DFT results

According to HSE06 on r2SCAN+rVV10 geometries, monoclinic (P21/c) HfO2 with Gd on 6.25% of the cation sites and compensating vacancies on 1.56% of the O sites (clamped to the polar phase's (111) plane at -1% biaxial strain, in its own lowest orientation, one quasi-random Hf30Gd2O63 cell) (remark: not checked against measurements; the monoclinic phase is strongly distorted; 4f levels left out) has a HOMO energy relative to the polar Pca2_1 film, anion-aligned of -0.01 eV and an anion-aligned conduction band edge, with the polar Pca21 film's conduction band edge as zero of 0.70 eV.